Computed values

Cu (Fm-3m), W-N pair (W on Cu's site and interstitial N), 108-site supercell by PBEsol on rescaled r²SCAN geometries (remark: not checked against measurements; only an order of magnitude, with no vibrational entropy) → log10 of the equilibrium pairing constant (the pairs' concentration over the product of the lone atoms', all per host atom, in dilute solution at 100 °C) 18.6, log10 of the equilibrium pairing constant (the pairs' concentration over the product of the lone atoms', all per host atom, in dilute solution at 400 °C) 10.6